First-principles data

Task: estimate the DFT (r2SCAN) result for a Ga atom (bonded to 4 O; to 5 O without the defect; 2.37 Å from the defect) at an O vacancy (charge 0; the missing O was bonded to 3 Ga; nearest metals Ga at 1.5 Å, Ga at 1.8 Å, Ga at 2.4 Å, Ga at 2.9 Å and In at 3.6 Å) in a-InGaO (In:Ga = 1:5) (remark: not checked against measurements; a learned potential made the glass; with the core hole its sign may differ).
Answer: initial-state contribution to the Ga 1s binding energy shift from the average over Ga atoms in the defect-free film 0.28 eV and initial-state contribution to the Ga 1s binding energy shift, referenced to the same atom with no defect present 0.31 eV